Computed values

Formula  System  Theory  Remark  Result
anatase TiO2 with 1 Y for Ti and 1 P for Ti in 8 formula units  lowest arrangement found, stress-free, space group Cm  HSE06 on r2SCAN+rVV10 geometries  not checked against measurements; the anatase cell is partly reconstructed  calculated Eg 3.79 eV
vacancy-compensated Ga-doped Pca2₁ Hf0.5Zr0.5O2, Ga on 6.25% of cation sites and vacancies on 1.56% of O sites  clamped to the polar phase's (111) plane at +1% biaxial strain, in its own lowest orientation, one quasi-random Hf15Zr15Ga2O63 cell  HSE06 on r2SCAN+rVV10 geometries  not checked against measurements  calculated Eg (counting any defect levels) 5.09 eV
vacancy-compensated Er-doped Pca2₁ ZrO2, Er on 18.8% of cation sites and vacancies on 4.69% of O sites  stress-free, one quasi-random Zr26Er6O61 cell  HSE06 on r2SCAN+rVV10 geometries  not checked against measurements; the polar phase is strongly distorted; a more distorted form of the stress-free polar phase is lower; 4f levels left out  calculated Eg (counting any defect levels) 5.02 eV
antipolar Pbca phase of ZrO2 with 6.25% Ge substitution on the cation sublattice  clamped to the polar phase's (111) plane at +1% biaxial strain, in its own lowest orientation, one quasi-random Zr30Ge2O64 cell  HSE06 on r2SCAN+rVV10 geometries  not checked against measurements  calculated Eg (counting any defect levels) 4.85 eV